{"compound": "CoAs", "space_group": "Pnma", "method": "r2SCAN", "one-dimensional r.m.s. amplitude of vibration of cobalt atoms at 298 K [Å]": 0.071, "one-dimensional r.m.s. amplitude of vibration of arsenic atoms at 298 K [Å]": 0.065}
{"compound": "ScAl3C3", "space_group": "#194", "method": "r2SCAN", "εs": 133.0}